First-principles data

When H2 adsorbed on the Si-terminated HfSi(210) surface (b < c < a) is calculated with rev-vdW-DF2, the zero-point energy change on adsorption is 0.12 eV, the net Bader charge on the adsorbate is -0.07 e, the work function change on adsorption (one adsorbate per 1.07 nm²) is -0.13 eV and the highest harmonic wavenumber of the adsorbate is 3591 cm-1.

When a complex of a H interstitial defect and Mg incorporated on the Si sublattice (H_i–Mg_Si) in beta-silicon nitride [P63/m] (charge 0, spin 1/2, about Cs symmetry, nucleus: H with 1 N at 1.03 Å and 1 Mg at 2.12 Å, part of the defect, 3.75 Å from the atom with the most spin) is calculated with PBEsol on HSE06 geometries, the isotropic ¹H hyperfine coupling a is -0.04 MHz, the axial ¹H hyperfine coupling b (A∥ = a + 2b) is 0.81 MHz and the net spin on the atom (in its Voronoi cell) is 0.000 electrons.

We ran optB88-vdW//rev-vdW-DF2 on a chemisorbed O atom on cyclopentadienyl-modified Ru(0001) (1.9 ligands/nm²) (1.59 nm² cell) (remark: the same calculation in rev-vdW-DF2 missed its lab check on clean surfaces; the clean surface's cell may differ in width) and found that its change in adsorption energy from the clean surface (positive if weaker) is 0.05 eV.

When the band of the Si-H stretch of SiH2 bonded to two Si (the lower in wavenumber of 2 such; one mode per cell) at the reacting site before the step H* + H* → H2(g) (with both atoms from the first of two neighbouring top atoms that aren't dimerised (SiH-H and GeH-H); each site atom also has an outer H) on H-terminated Si(001)-(2×1) (2.4 nm² cell) is calculated with DFT (PBEsol), the mean length of the stretching bonds is 1.509 Å.

We ran DD-r²SCAN on a complex of F incorporated on the C sublattice and B incorporated on the C sublattice (F_C–B_C) in 4H-silicon carbide (in its lowest form at each charge) (remark: not checked against measurements) and found that its lowest principal value of the elastic dipole (positive if it expands the crystal) (charge +2, Fermi level at the valence band top) is 4.0 eV, its middle principal value of the elastic dipole (positive if it expands the crystal) (charge +2, Fermi level at the valence band top) is 17.1 eV and its highest principal value of the elastic dipole (positive if it expands the crystal) (charge +2, Fermi level at the valence band top) is 19.0 eV.

We ran DFT (PBEsol) on randomly placed Si vacancies in CaSi2 [R-3m] (6.1 per 100 lattice sites, or 9% of the Si sites) and found that its root-mean-square displacement of the atoms from their lattice sites is 0.27 Å and its largest principal strain against the perfect crystal at equal volume (in any cell, uncertain by up to 2 points) is 2.1 %.

We ran ωB97M-V//ωB97X-D3(BJ) on CO⁺ formation by elimination of neutral Ni(CO)2(PH3) from gas-phase Ni(CO)3(PH3)⁺ (remark: not checked against measurements; the double hybrid and the other functionals disagree) and found that its dissociation energy at 0 K is 8.05 eV.

When the elementary step Mo(NH2)I2* → Mo(HI)(NH)I* on β-Mo2N(001) with Mo/N termination is calculated with harmonic transition-state theory on RPBE//rev-vdW-DF2 (remark: the program warned about an electronic state; the barrier may be far too high, as the path may not begin at the reactant's lowest pose; only an estimate, as no saddle converged), the log10 of the forward rate constant in s⁻¹ (200 °C) is -12.1, the log10 of the forward rate constant in s⁻¹ (300 °C) is -7.5, the log10 of the forward rate constant in s⁻¹ (400 °C) is -4.2 and the log10 of the backward rate constant in s⁻¹ (300 °C) is 5.6.

When Ni(dmap)2 adsorbed on Ni/Si-terminated NiSi(111) (dmap: 1-dimethylamino-2-propoxide) is calculated with r²SCAN+rVV10//rev-vdW-DF2 (remark: the same calculation in rev-vdW-DF2 missed its lab check on binding energies; some starts fell apart, so it may be short-lived), the harmonic free energy of adsorption at 10 Pa (200 °C) is -1.56 eV, the harmonic free energy of adsorption at 10 Pa (300 °C) is -1.27 eV and the harmonic free energy of adsorption at 10 Pa (400 °C) is -0.98 eV.

We ran RPBE//rev-vdW-DF2 on the reaction Al(hfac)(CH3)2* → Al(CH3)2* + hfac* on Al-terminated θ-CuAl2(001) (hfac: hexafluoroacetylacetonate) (remark: this method puts whole depositions too far uphill; the surface itself rearranges) and found that its reaction energy (each species adsorbed separately) is 0.34 eV.

When the etch step *TiCl3 + *Cl → TiCl4(g) (the Ti is an adatom, and takes Cl from the terrace) on Ti(0001) with 5.1×10¹⁴ Cl/cm² on its terrace (1.19 nm² cell) is calculated with rev-vdW-DF2//r²SCAN+rVV10 (remark: not checked against measurements; its electronic state is in doubt; r2SCAN+rVV10's magnetism here may be an artefact), the activation barrier is 0.49 eV, the reverse barrier (from the adsorbed products) is 0.21 eV and the overall barrier (largest rise from any state to a later one, desorption included) is 5.36 eV.

When the N + Se system (two neutral atoms in free space) (lowest electronic state found, spin-unrestricted) is calculated with scalar-relativistic LDA (remark: unlike r2SCAN's), the net number of unpaired spins (0.25 Å apart) is 1 and the net number of unpaired spins (0.4 Å apart) is 1.

We ran RPBE//rev-vdW-DF2 on the reaction HCl* + O* → OH* + Cl* on Si-terminated hexagonal MoSi2(10-11) and found that its activation barrier from the separately adsorbed reactants is 0.44 eV.

We ran r²SCAN ΔSCF on an O atom (neighbours Ga at 1.84 Å (which has 4 O), Zn at 2.00 Å (4 O), In at 2.11 Å (5 O)) in amorphous InGaZnO4 (cooled at 270 K/ps) (defect-free, quenched sample 1) (remark: not checked against measurements; a learned potential made the glass) and found that its core-level O 1s binding-energy shift (relative to its element's mean in the defect-free film) is -0.39 eV.

When the recoil ejection of SiCl3 from the surface of dimerized Si0.5Ge0.5(100) (2×1) precovered with one H per dimer atom and loaded with an additional 2.4 HCl per nm² (kick along the outward normal to the group SiCl3 as a whole, which has 1 Si-Ge bond to the surface and whose Si lies 1.08 Å below the highest atom, 1.22 nm² cell at 0 K, one trajectory after a recoil of 3.928 eV) is calculated with r²SCAN molecular dynamics, the force pulling the SiCl3 back (at 22.79 fs) is 1.79 eV/Å, the force pulling the SiCl3 back (at 46.99 fs) is 1.87 eV/Å, the force pulling the SiCl3 back (at 77.79 fs) is 1.77 eV/Å, the force pulling the SiCl3 back (at 119.59 fs) is 1.44 eV/Å and the force pulling the SiCl3 back (at 185.59 fs) is 0.47 eV/Å.

We ran ωB97M-V/SMD//B3LYP-D4 with 12 explicit outer waters on the complexation of aqueous WO(C6H4O2)(OH)2(H2O) by C6H6O2 to form WO(C6H4O2)(C6H5O2)(OH) plus 2 H2O (ligand, in any protonation state: catecholate) (remark: not checked against measurements, and ωB97M-V/SMD's mean absolute error on binding constants is 1.8 log units) and found that its log10 of the equilibrium constant at 25 °C is -0.1 and its standard Gibbs energy of reaction at 25 °C is 0.6 kJ/mol.

We ran r²SCAN on HSE06 geometries on Ca incorporated on the In sublattice (Ca_In) in c-indium(III) oxide (charge 0, spin 1/2, on the In site with 6 O at a mean 2.18 Å, about C1 symmetry, nucleus: In with 5 O at 2.08 to 2.21 Å, 2.53 Å from the atom with the most spin) (remark: a lower, rearranged state exists) and found that its quadrupole coupling eQVzz/h of ¹¹⁵In is 102 MHz and its net spin on the atom (in its Voronoi cell) is -0.007 electrons.

We ran rev-vdW-DF2//r²SCAN+rVV10 on the reaction NH2(surface) + 1/2 Cl2(g) → Cl(surface) + 1/2 N2(g) + H2(g) on AlN(0001) (initially 0.75 ML NH2 + 0.25 ML NH3 filling the Al top sites) with 9.0 Cl atoms per nm² in place of NH2 (1.00 nm² cell) (remark: not checked against measurements; the polar slab has an unscreened field) and found that its mean reaction energy (from zero up to this coverage) is -0.69 eV.

When an O atom (bonded to 1 In, 1 Ga and 1 Zn at 1.84 to 2.11 Å) in amorphous In-Ga-Zn oxide (In:Ga:Zn = 3:2:1) (defect-free, quenched sample 1) is calculated with LAK on r²SCAN geometries (remark: such values missed their lab check; a learned potential made the glass), the quadrupole coupling C_Q of ¹⁷O is 3.98 MHz.

When one Au atom on free-standing single-layer trigonal-prismatic (1H) MoS2 with one top-face S vacancy, at 6% biaxial tensile strain (where it lands from above) is calculated with r²SCAN+rVV10, the Bader charge of Au is -0.28 e, the Hirshfeld moment of Au is 0.07 μB, the net spin moment is 1 μB and the shortest Au-Mo distance is 2.72 Å.

We ran DFT (PBEsol) on SrPtAs [P63/mmc] (r2SCAN structure) and found that its mean Fermi velocity is 6.54 ×10⁵ m/s.

When a complex of an O self-interstitial and a H interstitial defect (O_i–H_i) in α-quartz silica [P3221] (net spin 0 μB at charge +1 and 1 μB at charge 0, in a metastable form at charge 0) is calculated with DD-r²SCAN (remark: a lower electronic state was found; such values missed their lab check), the relaxation energy (charge +1, from the geometry of charge 0) is 3.99 eV and the relaxation energy (charge 0, from the geometry of charge +1) is 5.87 eV.

When a Ta atom (bonded to 4 N) of gaseous (tert-butylimido)tris(diethylamido)tantalum (Ta(NtBu)(NEt2)3) (isolated molecule) is calculated with PBEsol ΔSCF on r²SCAN+rVV10 geometries (remark: its lab check passed, but lacked some of these elements; its calibration, in a metal, may not carry over; less sure for a transition metal in a compound), the core-level Ta 4f7/2 binding energy (from the vacuum level, calibrated to one measured line) is 28.45 eV.

When the reaction O-H* + SiMe(NMe2)3 → O-SiMe(NMe2)2* + HNMe2 (SiMe(NMe2)3 = tris(dimethylamino)(methyl)silane) on amorphous Al2O3 surface with an OH density of 7.2 nm⁻² (1.11 nm² cell) is calculated with r²SCAN+rVV10 (remark: one patch of a glass that a learned potential made; the slab has a lower form), the length of the new Si-O bond in the product is 1.64 Å.

We ran B3LYP-D4/C-PCM with no outer waters on Fe(C2H3N3)(OH)(H2O)4²⁺ (aq) (octahedral, sextet, ligand bound by 1 ring N, protonated at ring N; ligand, in any protonation state: 1,2,3-triazole) and found that its O-H bond length of the most positive H is 0.972 Å, its zero-point energy is 453.5 kJ/mol and its coordination number of Fe is 6.

We ran CCSD(T)//ωB97X-D3(BJ) on the gas-phase dissociative ionization e⁻ + 1,4-C6H4(NH2)2 → C6H7N2⁺ (SMILES [NH]c1ccc(N)cc1) + H + 2 e⁻ (parent molecule: 1,4-diaminobenzene) and found that its thermochemical threshold energy at 0 K is 10.23 eV.

When an O atom (bonded to 3 In at 2.09 to 2.10 Å) in amorphous oxide with a metal composition of In:Ga:Zn = 10:1:1 (defect-free, quenched sample 2) is calculated with r2SCAN meta-GGA (remark: such values missed their lab check; a learned potential made the glass), the quadrupole coupling C_Q of ¹⁷O is 4.04 MHz and the field-gradient asymmetry η is 0.43.

When Ge-alloyed polar Pca2₁ ZrO2 with Ge on 6.25% of cation sites ((001) film at +2% biaxial strain, one quasi-random Zr30Ge2O64 cell) is calculated with r²SCAN+rVV10, the density is 5.823 g/cm³ and the effective polar phonon frequency is 272 cm-1.

When the gas-phase reaction SiH3OCH(CH3)2 → SiH3OCHCH3 + CH3 is calculated with a collision-limit estimate on ωB97M(2)//PBE0-D3(BJ) with Lindemann falloff (remark: not checked against measurements), the log10 of an upper bound on the rate constant in s⁻¹ (300 °C, in 100 Pa of N2) is -14.3.

When the reaction Hf-O + H2O → Hf-OH + H-O of one molecule with one Hf-O bond in HfAl2O5 in the amorphous state (at one 2.07 Å bond picked for a low transition state, with the attacked Hf bonded to 7 O, and the leaving O to 2 Al and 1 Hf at angles of 103° and 104° to the bond) is calculated with rev-vdW-DF2 on r²SCAN+rVV10 geometries (remark: not checked against measurements; a learned potential made the glass; other bonds change too; the search is unsure in glasses with a metal; includes a lasting rearrangement of the glass), the energy of the molecule beside the bond before it reacts (relative to the free gas and the empty glass) is -0.06 eV.

We ran ωB97X-D3(BJ) on gaseous HCS⁻ (singlet, anion of: thioformyl radical) and found that its Hirshfeld charge on the C atom is -0.46 e, its Hirshfeld charge on the S atom is -0.50 e and its Hirshfeld charge on the H atom is -0.04 e.

We ran DLPNO-CCSD(T)/CBS//B3LYP-D4 plus ωB97M-V/SMD solvation on the transformation of Si(NH2)(OSiH3)2(NHSiH3) plus H3PO4 into SiH3(NH2) plus Si(NH2)(OSiH3)2(OP(O)(OH)2) under aqueous conditions (undissociated molecules at 1 mol/L in pure water, no explicit solvent) (remark: checked against only a few measurements) and found that its Gibbs energy of reaction at 25 °C is -40.7 kJ/mol.